First-principles data

Task: estimate the r2SCAN result for NaNbSe2 (space group #194) (at 300 kelvin).
Answer: lattice thermal conductivity (a) 12 W/(m K), lattice thermal conductivity (b) 12 W/(m K) and lattice thermal conductivity (c) 3.9 W/(m K)

Task: estimate the r2SCAN result for MgZnS2 (space group P3m1) (at 300 K).
Answer: lattice thermal conductivity 17 W/(m K), isotopically pure lattice thermal conductivity 18 W/(m K), lattice thermal conductivity in 100 nm grains 8.3 W/(m K), lattice thermal diffusivity 10 mm²/s, isochoric heat capacity 1.74 MJ/(m³ K) and heat capacity weighted anharmonic linewidth percent of frequency 1.1

Task: estimate the r2SCAN+rVV10 result for In2Te2S (space group C2/m) (remark: has imaginary modes; without LO-TO splitting).
Answer: highest zone-center phonon frequency 376 cm-1

Q: What does r2SCAN+U+rVV10 give for MoSeCl3 (space group #15)?
A: The rms displacement along one axis at 0 K (Mo) is 0.039 Å, the rms displacement along one axis at 0 K (Se) is 0.048 Å and the rms displacement along one axis at 0 K (Cl) is 0.059 Å.